Simulation summary

amorphous SiO<sub>2</sub> film on a β-Ga<sub>2</sub>O<sub>3</sub>(001) substrate, Ga atom (bonded to 4 O at 1.82 to 1.86 Å; 4.6 Å into the β-Ga2O3 from the interface) in a stack by HSE06 ΔSCF (remark: atoms' shifts narrowly missed their lab check; one small model of the interface) => core-level Ga 2p binding-energy shift (relative to the mean line inside the β-Ga2O3) -0.01 eV
bare NiSi(010), in the setting Pnma, whose b is the shortest axis, Cl atom (bonded to B, and to Ni of the surface) of intact adsorbed BCl3, coverage 0.89 per nm² by r2SCAN ΔSCF on r2SCAN+rVV10 geometries (remark: not checked against measurements; the thin slab distorts; the surface is metastable, as it has a lower form; at best metastable, as a reacted form is lower) => core-level Cl 2p3/2 binding-energy shift (relative to Cl bonded to B in gaseous BCl3, after adding the adsorbate-free surface's work function) -2.93 eV, initial-state part of the Cl 2p3/2 shift (relative to Cl bonded to B in gaseous BCl3, after adding the adsorbate-free surface's work function) -0.05 eV, final-state (screening) part of the Cl 2p3/2 shift (relative to Cl bonded to B in gaseous BCl3, after adding the adsorbate-free surface's work function) -2.88 eV
zinc-blende aluminum arsenide, F<sub>As</sub> center, defect charge +2, F in a relaxed off-site position, scattering by free carriers excluded, 1e20 defects per cm³ by HSE06 (partly with r2SCAN force constants) + T-matrix and Boltzmann transport (remark: the same calculation in r2SCAN missed its lab check on dopants that give free carriers; the defect's scattering is probably a little low) => lattice thermal conductivity at 200 K 34.1 W/(m K), lattice thermal conductivity at 400 K 21.6 W/(m K), lattice thermal conductivity at 600 K 16.6 W/(m K)
Ru(0001) (bare) versus SiOCH, represented by methylated amorphous SiO<sub>2</sub> with 2.8 Si–CH<sub>3</sub> and 1.4 OH per nm², initial uptake of dicarbonyl(cyclopentadienyl)(ethyl)ruthenium after the inhibitor acetylacetone (enol) (100 Pa; a full layer wherever it stays), partial pressure of the precursor: 10 Pa by transition-state theory on r2SCAN+rVV10 (no better than guessing on published processes) (remark: this method missed its lab check on sticking probabilities; first steps on ideal surfaces, not a film's selectivity; one patch of a glass that a learned potential made; the slab may have a lower form; this approach missed its lab check on selectivity; uptake on Ru(0001) may be too high) => log10 of the uptake rate on Ru(0001) over that on SiOCH (150 °C) 1.7, log10 of the uptake rate on Ru(0001) over that on SiOCH (250 °C) 0.1, log10 of the uptake rate on Ru(0001) over that on SiOCH (350 °C) -0.8
gaseous HfCl(NMe2), name: chloro(dimethylamido)hafnium by ωB97M-V//ωB97X-D3(BJ) (remark: not checked against measurements; the spin-orbit correction may lower a closed shell slightly too much) => vertical ionization energy 6.94 eV, adiabatic ionization energy 6.64 eV, vertical electron affinity 0.36 eV, adiabatic electron affinity 0.55 eV
gas-phase reaction InH2 → InH + H by a collision-limit estimate on CCSD(T)//PBE0-D3(BJ) (remark: not checked against measurements) => log10 of an upper bound on the high-pressure rate constant in s⁻¹ (200 °C) 0.5, log10 of an upper bound on the high-pressure rate constant in s⁻¹ (300 °C) 3.0, log10 of an upper bound on the high-pressure rate constant in s⁻¹ (400 °C) 4.9
am-HfO<sub>2</sub> with 6.7 F per nm² of surface, ligand transfer F* + Si(CH3)3(NMe2) → NMe2* + SiF(CH3)3, which hands NMe2 to a top Hf atom (originally bonded to 5 F and 1 O), simulation cell with a 1.19 nm² cross-section parallel to the surface by rev-vdW-DF2//r2SCAN+rVV10 (remark: not checked against measurements; one patch of a glass that a learned potential made; the surface is metastable, as it has a lower form) => adsorption energy before reaction (negative if bound) -0.98 eV, reaction energy (from the separated reactants to the adsorbed products, before desorption) -0.29 eV, reaction energy (from the separated reactants to the separated products, in the surface's lowest form found) -0.27 eV
monoclinic gallium oxide, interstitial Ge (Ge<sub>i</sub>) diffusion, path: the lowest for long-range travel along one line, charge +2 by HSE06 hybrid DFT (remark: a rival form or path lies close; not checked against measurements) => migration volume (positive if pressure raises the barrier) -2.5 Å³, slope of the migration barrier with tensile biaxial strain in the (001) plane 104 meV/%, slope of the migration barrier with tensile strain under uniaxial stress along [100] 3 meV/%
amorphous In-Ga-Zn oxide (In:Ga:Zn = 3:1:1), O atom (bonded to 1 In, 1 Ga and 2 Zn at 1.89 to 2.23 Å), defect-free, quenched sample 3 by r2SCAN with semicore states (remark: such values missed their lab check; a learned potential made the glass) => quadrupole coupling C_Q of ¹⁷O -1.96 MHz
a single Ru adatom on W(110) with Si in a quarter of its top layer by r2SCAN+rVV10 (remark: not checked against measurements; the added element's arrangement is assumed) => hopping diffusion barrier in the easiest direction 1.131 eV, barrier for exchange with a surface atom 0.575 eV
fragmentation of an isolated AlH<sub>2</sub>(AsH<sub>3</sub>) molecule into AlH<sub>2</sub>⁻ and AsH<sub>3</sub> upon electron attachment by r2SCAN-D4//ωB97X-D3(BJ) (remark: not checked against measurements) => thermochemical threshold energy at 0 K -0.41 eV
the reaction CH3C(CH2)CH3* + O* → CH3C(CH2)CH2* + OH* on Mo(111) by rev-vdW-DF2 => C-H distance in the transition state (breaking bond) 1.46 Å, H-O distance in the transition state (forming bond) 1.25 Å, magnitude of the transition state's imaginary frequency (rigid slab) 1403 cm-1, net Bader charge on the adsorbate in the transition state -1.70 e, zero-point correction to the forward barrier -0.14 eV